{"formula": "a-Ge₀.₂₂Si₀.₃₈Te₀.₄", "xc": "r²SCAN with HSE06's shift", "remark": "a learned potential made the glass; this method failed a lab check: Tauc gap, between like materials", "calculated Tauc optical gap [eV]": 0.780}
{"formula": "amorphous Hf21Te79 oxide", "xc": "r²SCAN+rVV10", "remark": "a learned potential made the glass", "mass per unit volume [g/cc]": 6.066, "elastic modulus [GPa]": 52.848, "⟨CN_cation⟩": 4.432, "average bond length [Å]": 1.995, "ΔEf [eV atom⁻¹]": -1.643}